LAK on r2SCAN geometries gives a Zn atom (bonded to 5 O; 3.67 Å from the defect) at interstitial H (charge +1; as a hydroxyl; nearest metals In at 2.6 Å, In at 2.6 Å, Zn at 2.8 Å, Ga at 3.0 Å and Ga at 3.0 Å) in low-density amorphous structure of InGaZnO4 at 5.53 grams per cubic centimetre (remark: such values missed their lab check; a learned potential made the glass) an electric quadrupole interaction constant C_Q(⁶⁷Zn) of -12.4 MHz.